Crystal	Method	Remark	ΔE_rxn (species adsorbed separately) [eV]
the reaction Hf(MeCp)(NH2)* → Hf(MeCp)* + NH2* on Hf/N-terminated HfN(100)	rev-vdW-DF2	this method puts whole depositions too far uphill	1.22